At the r²SCAN, for the best-conducting or the mean polarisation level, Ba1 P5 Sn4 [R-3m] shows an E_pl of the lowest plasmon mode (best-conducting or average polarization) of 13.86 eV.
According to r²SCAN, for the best-conducting or the mean polarisation, Sb3 Zn1 Zr5 [P63/mcm] (remark: above a zero of ε1 at 0.83 eV that is too damped to count) has an E_pl of the lowest plasmon mode (best-conducting or average polarization) of 17.78 eV.
At the r²SCAN+rVV10, for the best-conducting or the mean polarisation level, Ca2 In1 [Pnma] (remark: above a zero of ε1 at 0.79 eV that is too damped to count) shows an E_pl of the lowest plasmon mode (best-conducting or average polarization) of 10.82 eV.
According to r²SCAN, for the best-conducting or the mean polarisation, Li3Ge [P63/mmc] (remark: above a zero of ε1 at 2.19 eV that is too damped to count) has an E_pl of the lowest plasmon mode (best-conducting or average polarization) of 4.50 eV.
According to r²SCAN, for the best-conducting or the mean polarisation, Ba2IrO4 [I4/mmm] has an E_pl of the lowest plasmon mode (best-conducting or average polarization) of 1.30 eV.
According to r²SCAN, for the best-conducting or the mean polarisation, H1 N1 Sc2 [R-3m] has an E_pl of the lowest plasmon mode (best-conducting or average polarization) of 14.45 eV.
According to r²SCAN, for the best-conducting or the mean polarisation, Cu1 Ir2 Te4 [P2/m] (remark: above a zero of ε1 at 0.74 eV that is too damped to count) has an E_pl of the lowest plasmon mode (best-conducting or average polarization) of 19.75 eV.
At the r²SCAN+rVV10, for the best-conducting or the mean polarisation level, Bi2 C1 Zr2 [R-3m] shows an E_pl of the lowest plasmon mode (best-conducting or average polarization) of 16.11 eV.
At the r²SCAN, for the best-conducting or the mean polarisation level, Fe1 Si3 Th2 [P6/mmm] (remark: above a zero of ε1 at 0.45 eV that is too damped to count) shows an E_pl of the lowest plasmon mode (best-conducting or average polarization) of 15.87 eV.
At the r²SCAN, for the best-conducting or the mean polarisation level, Al1 Mg1 Y1 [P-62m] (wavelength: 532, thickness: 10) shows an E_pl of the lowest plasmon mode (best-conducting or average polarization) of 12.98 eV.
At the r²SCAN+rVV10, for the best-conducting or the mean polarisation level, Ba1 Bi1 Sb2 [P4/mmm] shows an E_pl of the lowest plasmon mode (best-conducting or average polarization) of 12.41 eV.
At the r²SCAN, for the best-conducting or the mean polarisation level, Sr2Mg2Rh [P21/m] shows an E_pl of the lowest plasmon mode (best-conducting or average polarization) of 7.28 eV.
According to r²SCAN+rVV10, for the best-conducting or the mean polarisation, Hg2 In2 Li1 [I4/mmm] has an E_pl of the lowest plasmon mode (best-conducting or average polarization) of 10.29 eV.
At the r²SCAN, for the best-conducting or the mean polarisation level, TiMoTc2 [Fm-3m] shows an E_pl of the lowest plasmon mode (best-conducting or average polarization) of 10.91 eV.
At the r²SCAN, for the best-conducting or the mean polarisation level, FeB-type YPt [Pnma] (remark: above a zero of ε1 at 1.90 eV that is too damped to count) shows an E_pl of the lowest plasmon mode (best-conducting or average polarization) of 12.60 eV.
According to r²SCAN, for the best-conducting or the mean polarisation, C11b Ti2Pd (remark: above a zero of ε1 at 0.67 eV that is too damped to count) has an E_pl of the lowest plasmon mode (best-conducting or average polarization) of 11.07 eV.
At the r²SCAN+D4, for the best-conducting or the mean polarisation level, Ge1 Te4 Y1 [Cmcm] shows an E_pl of the lowest plasmon mode (best-conducting or average polarization) of 15.82 eV.
At the r²SCAN, for the best-conducting or the mean polarisation level, YGaAl [P-6m2] shows an E_pl of the lowest plasmon mode (best-conducting or average polarization) of 13.84 eV.
According to r²SCAN+rVV10, for the best-conducting or the mean polarisation, Sc3Cd3CN [P3m1] (remark: above a zero of ε1 at 7.79 eV that is too damped to count) has an E_pl of the lowest plasmon mode (best-conducting or average polarization) of 11.62 eV.
According to r²SCAN, for the best-conducting or the mean polarisation, KLi3Au2 [P4/nmm] has an E_pl of the lowest plasmon mode (best-conducting or average polarization) of 5.98 eV.
At the r²SCAN+rVV10, for the best-conducting or the mean polarisation level, CuHg2 [P4/mmm] shows an E_pl of the lowest plasmon mode (best-conducting or average polarization) of 8.48 eV.
According to r²SCAN+rVV10, for the best-conducting or the mean polarisation, Ni1 Te4 Y1 [P4/nmm] has an E_pl of the lowest plasmon mode (best-conducting or average polarization) of 17.19 eV.
At the PBEsol, for the best-conducting or the mean polarisation level, Ca1 Hf3 S6 [C2/m] (wavelength: 633, thickness: 10) shows an E_pl of the lowest plasmon mode (best-conducting or average polarization) of 1.56 eV.
According to r²SCAN, for the best-conducting or the mean polarisation, B6 Y1 [Pm-3m] has an E_pl of the lowest plasmon mode (best-conducting or average polarization) of 1.89 eV.